{"compound": "MgZn3Se4", "space_group": "P-43m, #215", "system": "Au in an interstitial position (Au_i), chemically ordered alloy", "method": "DD-RSH-CAM", "minimum Au–Se interatomic distance in charge state +1 [Å]": 2.38, "minimum Au–Se interatomic distance in charge state 0 [Å]": 2.74, "minimum Au–Zn interatomic distance in charge state -1 [Å]": 2.70}
{"compound": "H interstitial in an amorphous Ga-Zn mixed oxide (Ga:Zn = 1:2 by moles of metal)", "system": "156-atom cell, configuration 6", "method": "r²SCAN + transition-state theory", "remark": "a learned potential made the glass; the activation energy is too high, to judge by measurements", "log₁₀(D / cm² s⁻¹) in charge state +1 at 100 °C": -14.3, "log₁₀(D / cm² s⁻¹) in charge state +1 at 200 °C": -11.6, "log₁₀(D / cm² s⁻¹) in charge state +1 at 300 °C": -9.9, "log₁₀(D / cm² s⁻¹) in charge state +1 at 400 °C": -8.6}
{"compound": "rhombohedral perovskite LaAlO3", "system": "Ge in an interstitial position (Ge_i), in the lowest-energy configuration along its migration path", "method": "DFT (r2SCAN)", "remark": "rough, as the host's stress is far from linear; a rival form or path lies close; not checked against measurements", "lowest principal value of the force dipole tensor at defect charge q = +4, Fermi level at the top of the valence band (positive when it dilates the crystal) [eV]": 18.6, "elastic dipole tensor, middle principal component, q = +4, E_F at VBM, positive if the defect expands the lattice [eV]": 20.1, "largest principal value of the elastic dipole tensor in charge state +4 with the Fermi level at the VBM (positive for lattice expansion) [eV]": 43.0}
{"compound": "ZrSiO4", "space_group": "I41/amd, #141", "system": "Al–N complex (AlSi–NO), charge +3, spin 1/2, about C1 symmetry, nucleus: O with 1 Si at 1.63 Å and 2 Zr at 2.12 to 2.34 Å, 2.86 Å from the atom with the most spin", "method": "r²SCAN on HSE06 geometries", "C_Q(¹⁷O) [MHz]": -2.78, "spin-up minus spin-down electron count in the atom's Voronoi cell [electrons]": 0.011}
{"compound": "monoclinic ZrO2", "space_group": "P21/c, #14", "system": "Ge–Ta complex (GeZr–TaZr), charge 0, spin 1/2, about C1 symmetry, nucleus: Ta with 7 O at 1.96 to 2.25 Å, part of the defect, 3.89 Å from the atom with the most spin", "method": "PBEsol on HSE06 geometries", "remark": "transition-metal guests' couplings missed their lab check; this charge is never the stable one; the isotropic part lacks core polarization", "A_dip(¹⁸¹Ta) (A∥ = A_iso + 2A_dip) [MHz]": 1.23}
{"compound": "CaF2", "space_group": "Fm-3m", "system": "Na on Ca's site next to Na on Ca's site, in its lowest form at each charge", "method": "hybrid DFT (HSE06)", "remark": "the spin is unsure; the supercell may bias an open shell's anisotropy; not checked against measurements", "algebraically smallest eigenvalue of P_ij, the elastic dipole tensor, in the 0 charge state (positive if the crystal expands) [eV]": -1.0, "intermediate principal elastic dipole component, charge 0 (sign convention: positive = expansive) [eV]": 4.3, "highest principal component of the elastic dipole tensor, P_max (charge state 0, positive for expansion of the host) [eV]": 6.1}
{"compound": "amorphous InGaZnO4 (cooled at 3 K/ps)", "system": "O atom (bonded to 3 In and 1 Ga; to 2 In and 1 Ga without the defect; 2.48 Å from the defect) at an O vacancy with one H 2.2 Å away (charge -1; as H on metal; the missing O was bonded to 2 Ga and 1 Zn; the metals nearest to the vacant site are Ga at 1.6 Å, Ga at 1.6 Å, Zn at 2.1 Å, Ga at 3.2 Å and Zn at 3.4 Å)", "method": "LAK on r²SCAN geometries", "remark": "such values missed their lab check; a learned potential made the glass; metals trap two of the electrons, and in HSE06 such forms are almost never as stable as charge +1", "¹⁷O quadrupolar coupling constant C_Q [MHz]": 3.76}
{"compound": "gas-phase protolysis Al(CH3CH(CH3)O)(CH3)2 + CH3OH → Al(CH3O)(CH3)2 + CH3CH(CH3)OH", "method": "ωB97X-D3(BJ)", "entropy of reaction at 298 K and 1 bar [J/(mol K)]": 4.4, "reaction zero-point energy change ΔE_ZPE [kJ/mol]": 0.9}
{"compound": "aqueous cleavage of the Si-Si bond of SiF-Si at a corner of a ten-atom cage cut from silicon and capped with H, as on a (111) face (a cluster model of silicon) by HF with H3O⁺", "system": "microsolvated by 3 additional H2O, c(preassociated etchant) = 1 mol/L, associative path", "method": "LC-ωPBE-D3(BJ)/SMD//B3LYP-D4", "remark": "this method missed its lab check", "ΔG‡ at 25 °C (maximum rise in G from the reactants or any prior minimum) [kJ/mol]": 144.2, "log10 k (Eyring, per bond, k in s⁻¹, 25 °C, 1 M preassociated etchant)": -12.5}
{"compound": "amorphous Ga2O3", "system": "O atom (bonded to 3 Ga; 2.78 Å from the defect) at an O vacancy (charge 0; the missing O was bonded to 3 Ga; nearest metals Ga at 1.4 Å, Ga at 1.7 Å, Ga at 2.3 Å, Ga at 3.3 Å and Ga at 3.4 Å)", "method": "HSE06 on r²SCAN geometries", "remark": "such values missed their lab check; a learned potential made the glass; includes a lasting rearrangement of the glass", "¹⁷O quadrupolar coupling constant C_Q [MHz]": 5.57}
{"compound": "free-standing (101) slab of polar orthorhombic (Pca21) Hf0.5Zr0.5O2 with 8 cation layers", "system": "spontaneous polarization along c, Hf and Zr on alternating atomic planes, 2:1 F-for-O exchange, 3 O replaced per 37 Å² of each surface", "method": "r²SCAN+rVV10", "remark": "not checked against measurements; the bare film is only metastable; it may have no barrier to the lower form; only metastable", "ΔIP vs. bare film (bulk VBM reference, mean of both surfaces) [eV]": 2.91}
{"compound": "one F atom on free-standing monolayer h-BN with a 21.8° tilt boundary of pentagons and heptagons, with B-B bonds", "system": "the relaxed defect's two sides differ, and one is called the upper, where it lands from below", "method": "HSE06-D3(BJ) on r²SCAN+rVV10 geometries", "remark": "the gap may be that of the cell's other boundary", "calculated Γ–Γ electronic gap with 96 membrane atoms per supercell [eV]": 2.69}
{"compound": "cubic perovskite SrTiO3", "system": "Er replacing Ti (ErTi)", "method": "hybrid DFT (HSE06)", "remark": "not checked against measurements", "most positive stable charge state [e]": 1, "q_min (lowest stable charge state) [e]": -1}
{"compound": "OH-covered bixbyite In2O3(111), bridging OH site density 3.4 per nm²", "system": "reaction O-H* + O-In(acac)2* → (O)2In(acac)* + Hacac (later ligand exchange; following O-H* + In(acac)3 → O-In(acac)2* + Hacac; the grafted In is bonded to one O and one OH of the surface), cell cross-section 1.78 nm² parallel to the surface", "method": "r²SCAN+rVV10", "transition-state interatomic distance of the H–O bond made in the reaction [Å]": 1.06, "transition-state interatomic distance of the In–O bond made in the reaction [Å]": 2.27, "R(O-H) in the transition-state geometry, bond broken [Å]": 1.53, "transition-state interatomic distance of the In–O bond broken in the reaction, smaller of two values [Å]": 2.45, "R(In-O) in the transition-state geometry, longer of the two bonds broken [Å]": 5.03, "lower bound on ν_imag at the transition state [1/cm]": 363}
{"compound": "product-side complex of the gas-phase protolysis Zr(N(CH3)2)4 + HCl = Zr(N(CH3)2)3Cl + HN(CH3)2", "system": "singlet state", "method": "ωB97X-D3(BJ)", "ΔS with respect to the free reactants at 298 K and 1 bar [J/(mol K)]": -155.7, "Hirshfeld charge of the first reactant fragment [e]": 0.17}
{"compound": "zinc-blende InSb", "space_group": "F-43m", "system": "vanadium (V, which isn't a vacancy) on In's site, with the pure elements as reservoirs", "method": "rev-vdW-DF2 with HSE06 band edges", "remark": "an unsure finite-size correction; not checked against measurements", "E_form (E_F at midgap) [eV]": 1.38, "ground-state defect charge for E_F − E_V = E_g/2 [e]": 0.00}
{"compound": "polar Pca2₁ phase of Hf0.5Zr0.5O2 with 6.25 cat.% Mg and 12.5 cat.% Nb", "system": "stress-free, one Hf13Zr13Nb4Mg2O64 SQS, homogeneous ferroelectric reversal along the tetragonal-mediated path", "method": "DFT (r2SCAN)", "remark": "the same calculation in r2SCAN+rVV10 missed its lab check; the tetragonal structure is distorted; real films switch at far lower fields", "homogeneous-switching coercive field from the path's steepest slope, forward [MV/cm]": 8.7, "E_c,int from the path's maximum slope, backward direction [MV/cm]": 10.7}
{"compound": "Si-terminated NbSi2(10-12) with subsurface interstitial Cl", "system": "most stable subsurface site within 2.15 Å of the surface, 1.0 Cl per nm²", "method": "r²SCAN+rVV10 on rescaled rev-vdW-DF2 geometries", "remark": "the same calculation in rev-vdW-DF2 missed its lab check on pure metals; a host atom moved far off its site; metastable, as a structure with a displaced host atom lies over 1 eV lower; reference state: a host atom moved far off its site", "energy relative to the adsorbed state Cl* [eV]": 6.99}
{"compound": "polar Pca2₁ phase of HfO2 with 3.12 cat.% Ca and 3.12 cat.% W", "system": "fully relaxed Hf30CaWO64 supercell, one special quasi-random structure", "method": "r²SCAN+rVV10", "⟨Z*⟩ of Ca [e]": 2.58, "⟨Z*⟩ of Hf [e]": 5.22, "⟨Z*⟩ of W [e]": 6.67, "⟨Z*⟩ of O [e]": -2.59}
{"compound": "an O vacancy with added SH near the interface of amorphous Al2O3 on amorphous InGaZnO4", "system": "0.2 Å into the amorphous InGaZnO4 from interface 1", "method": "hybrid DFT (HSE06)", "remark": "one site in one model; a metastable level; the glass itself may hold the carrier; the passivant doesn't stay bonded at the defect; an unsure charge correction; its depth differs with its charge; this method missed its lab check", "defect level (+5/+4) above E_V of a-InGaZnO4 [eV]": 2.47}
{"compound": "a-SiO2 surface with an areal OH density of 4.1 × 10¹⁴ cm⁻²", "system": "reaction O-H* + O-Nb(OEt)4* → (O)2Nb(OEt)3* + EtOH (later ligand exchange; following O-H* + Nb(OEt)5 → O-Nb(OEt)4* + EtOH; the grafted Nb is bonded to one O and one OH of the surface), calculated in a cell of 1.45 square nanometers", "method": "transition-state theory on HSE06-D3(BJ)//r²SCAN+rVV10 with a ωB97M-V cluster correction", "remark": "r2SCAN+rVV10 missed its lab check on barriers; one patch of a glass that a learned potential made; the products lie above the transition state", "log10 of the first-order rate constant for barrier crossing in 1/s at 100 °C": 8.0, "log10 of the first-order rate constant for barrier crossing in 1/s at 200 °C": 8.9, "log10 of the first-order rate constant for barrier crossing in 1/s at 300 °C": 9.5, "log10 of the first-order rate constant for barrier crossing in 1/s at 400 °C": 9.9}
{"compound": "InP", "system": "P–vacancy complex (PIn–VIn), charge -1, Cs symmetry, local vibrational mode: the highest of 10 found about its light atoms, mainly a stretch of P-P", "method": "HSE06 at r²SCAN's lattice", "remark": "further local modes may be missing", "harmonic mode frequency ω (64-site supercell, Brillouin zone sampled at one point) [1/cm]": 428}
{"compound": "InN:Sn (P6_3mc, N_Sn = 8.9×10²⁰ cm⁻³, substitutional on 2.78% of the In sublattice)", "system": "regularly spaced neutral dopants, constrained to the pristine r2SCAN cell, no SO coupling", "method": "DFT (r2SCAN)", "remark": "the same calculation in HSE06 missed its lab check", "rigid-band optical mass m*_opt along c of the undoped crystal at matched electron density [m_0]": 0.402, "basal-plane (⊥ c) electron conductivity mass of the pristine host under equivalent rigid-band n-type doping [m_0]": 0.440}
{"compound": "Al", "space_group": "Fm-3m, #225", "system": "1/2⟨110⟩ dislocation of 60° character, 1/2⟨110⟩(111) slip system, dislocation line along ⟨110⟩, dipole array with a core–core distance of 24 Å", "method": "DFT (PBEsol)", "remark": "not checked against measurements", "excess volume per unit length of dislocation line [Å³/Å]": 3.3}